- Sc2ZrNiCu2Al2Ga (Amm2): LDA (remark: doubtful: it includes the strain energy of another functional's geometry) ΔH_mix relative to Sc2ZrNiCu2Al3 (Amm2) and Sc2ZrNiCu2Ga3 (Amm2) -1.298 meV/atom
- Sc2ZrNiCu2AlGa2 (Amm2): r2SCAN (remark: doubtful: the cell and its end members may not have kept one structure) ΔH_mix relative to Sc2ZrNiCu2Al3 (Amm2) and Sc2ZrNiCu2Ga3 (Amm2) -0.803 meV/atom